Computed values

Formula & Space group & Case & Functional & Remark & Density of states N(E) averaged over approximately E_F ± 0.2 eV [states/eV per atom] \\
\hline
CrSi2-type tantalum digermanide & - & - & r2SCAN-L & - & 0.370 \\
tetragonal Sc2PtO2 & I4/mmm, #139 & - & r2SCAN & doubtful & 0.035 \\
hexagonal TaHfInC & P-6m2, #187 & at the lattice parameters of TaNbInC & r2SCAN & - & 0.289 \\
tetragonal Ni6SiAs & P4/mmm, #123 & - & r2SCAN+rVV10 & doubtful: the average over energy may be far from the value at the Fermi level itself, and can even change the other way & 0.581 \\